Computed values

Compound	Space group	Functional	Result
Bi₂CuMnO₆	C2	r2SCAN+U	nearest-neighbour bond length d(Mn–O) 1.90 Å; nearest-neighbour bond length d(Cu–O) 1.94 Å; nearest-neighbour bond length d(Bi–O) 2.26 Å
HfRh2Pt8	C2/m	r2SCAN	first-neighbor distance r(Pt–Pt) 2.73 Å; nearest-neighbour bond length d(Rh–Pt) 2.73 Å; nearest-neighbour bond length d(Hf–Pt) 2.76 Å
LaCo	P6₃/mmc	r2SCAN	first-neighbor distance r(Co–Co) 2.31 Å; nearest-neighbour bond length d(La–Co) 3.02 Å
CrPt₂	I4/mmm	r2SCAN	nearest-neighbour bond length d(Cr–Pt) 2.67 Å
C₁₃H₁₄FIN₂	P1̄	r2SCAN+rVV10	nearest-neighbour bond length d(C–H) 1.08 Å; nearest-neighbour bond length d(C–N) 1.34 Å; nearest-neighbour bond length d(C–F) 1.36 Å; first-neighbor distance r(C–C) 1.38 Å; nearest-neighbour bond length d(C–I) 2.12 Å
BaCrUO6	C2	r2SCAN+U	nearest-neighbour bond length d(Cr–O) 1.83 Å; nearest-neighbour bond length d(U–O) 2.03 Å; nearest-neighbour bond length d(Ba–O) 2.70 Å
ScTiRhPt	F4̄3m	r2SCAN	nearest-neighbour bond length d(Sc–Pt) 2.76 Å; nearest-neighbour bond length d(Sc–Rh) 2.76 Å; nearest-neighbour bond length d(Ti–Rh) 2.76 Å
Sc₂GaAlC	P4/mmm	r2SCAN	nearest-neighbour bond length d(Al–C) 1.96 Å; nearest-neighbour bond length d(Sc–C) 2.26 Å; nearest-neighbour bond length d(Sc–Ga) 2.99 Å
BaCoIO₆	P312	r2SCAN	nearest-neighbour bond length d(I–O) 1.90 Å; nearest-neighbour bond length d(Co–O) 1.91 Å; nearest-neighbour bond length d(Ba–O) 2.67 Å
RbU(SO₄)₂	P6₃/mmc	r2SCAN+U	nearest-neighbour bond length d(S–O) 1.48 Å; nearest-neighbour bond length d(U–O) 2.50 Å; nearest-neighbour bond length d(Rb–O) 3.15 Å
SrRhBi₂	Cmcm	r2SCAN+rVV10	nearest-neighbour bond length d(Rh–Bi) 2.62 Å; nearest-neighbour bond length d(Sr–Bi) 3.51 Å
Na₂LiAs₂	C2/m	r2SCAN	first-neighbor distance r(As–As) 2.39 Å; nearest-neighbour bond length d(Li–As) 2.62 Å; nearest-neighbour bond length d(Na–As) 3.02 Å
YAgTe₂	R3̄m	r2SCAN+rVV10	nearest-neighbour bond length d(Ag–Te) 2.61 Å; nearest-neighbour bond length d(Y–Te) 3.07 Å
HfV6Ga6	Immm	r2SCAN	first-neighbor distance r(V–V) 2.56 Å; nearest-neighbour bond length d(V–Ga) 2.62 Å; nearest-neighbour bond length d(Hf–Ga) 2.78 Å
La₂Rh₃ZnGa₄	P4̄m2	r2SCAN	nearest-neighbour bond length d(Rh–Ga) 2.52 Å; nearest-neighbour bond length d(Zn–Ga) 2.53 Å; nearest-neighbour bond length d(La–Ga) 3.28 Å
cubic perovskite AgNiF3	Pm-3m	r2SCAN+U	nearest-neighbour bond length d(Ni–F) 1.97 Å; nearest-neighbour bond length d(Ag–F) 2.79 Å
TaW₃B₄	Pmm2	r2SCAN	first-neighbor distance r(B–B) 1.85 Å; nearest-neighbour bond length d(W–B) 2.33 Å; nearest-neighbour bond length d(Ta–B) 2.35 Å
CoNi₂	Immm	r2SCAN	first-neighbor distance r(Co–Co) 2.44 Å; first-neighbor distance r(Ni–Ni) 2.44 Å
CaMn₆P₄	P6̄m2	r2SCAN	nearest-neighbour bond length d(Mn–P) 2.39 Å; nearest-neighbour bond length d(Ca–P) 2.87 Å
YMn₂Pd₉	P4/mmm	r2SCAN	nearest-neighbour bond length d(Mn–Pd) 2.74 Å; first-neighbor distance r(Pd–Pd) 2.74 Å; nearest-neighbour bond length d(Y–Pd) 2.82 Å
ZnMn₃Cr₈S₁₆	R3m	r2SCAN	nearest-neighbour bond length d(Zn–S) 2.35 Å; nearest-neighbour bond length d(Mn–S) 2.37 Å; nearest-neighbour bond length d(Cr–S) 2.40 Å
Ta₄AuSiC₂	P6̄m2	r2SCAN	nearest-neighbour bond length d(Ta–C) 2.17 Å; nearest-neighbour bond length d(Ta–Si) 2.63 Å; nearest-neighbour bond length d(Ta–Au) 2.88 Å
Ca₂Ru₂Ge₂C	C2/m	r2SCAN	nearest-neighbour bond length d(Ru–C) 1.85 Å; nearest-neighbour bond length d(Ru–Ge) 2.45 Å; nearest-neighbour bond length d(Ca–C) 2.71 Å
BaGa₃Sn	I4mm	r2SCAN	first-neighbor distance r(Ga–Ga) 2.66 Å; nearest-neighbour bond length d(Ga–Sn) 2.76 Å; nearest-neighbour bond length d(Ba–Ga) 3.53 Å
Nb₃Co₂Si	Fd3̄m	r2SCAN	nearest-neighbour bond length d(Co–Si) 2.40 Å; nearest-neighbour bond length d(Nb–Co) 2.69 Å
Na₂VCl₅	C2/m	r2SCAN+U+rVV10	nearest-neighbour bond length d(V–Cl) 2.34 Å; nearest-neighbour bond length d(Na–Cl) 2.66 Å
Cu₃BrF₄	P1̄	r2SCAN+U	nearest-neighbour bond length d(Cu–F) 1.87 Å; nearest-neighbour bond length d(Cu–Br) 2.41 Å
Rb₄AgAuAs₂	C2/m	r2SCAN+rVV10	nearest-neighbour bond length d(Au–As) 2.51 Å; nearest-neighbour bond length d(Ag–As) 2.53 Å; nearest-neighbour bond length d(Rb–As) 3.51 Å
Ba8AuZn2	C2/m	r2SCAN	nearest-neighbour bond length d(Ba–Au) 3.22 Å; nearest-neighbour bond length d(Ba–Zn) 3.43 Å
Ba₄MnPu₃O₁₂	Fmm2	r2SCAN	nearest-neighbour bond length d(Mn–O) 1.99 Å; nearest-neighbour bond length d(Pu–O) 2.05 Å; nearest-neighbour bond length d(Ba–O) 3.00 Å
Hf₂BiAs	R3m	r2SCAN	nearest-neighbour bond length d(Hf–As) 2.64 Å; nearest-neighbour bond length d(Hf–Bi) 3.00 Å
KIr₂O₂Cl₆	Immm	r2SCAN+rVV10	nearest-neighbour bond length d(Ir–O) 1.85 Å; nearest-neighbour bond length d(Ir–Cl) 2.32 Å; nearest-neighbour bond length d(K–Cl) 3.11 Å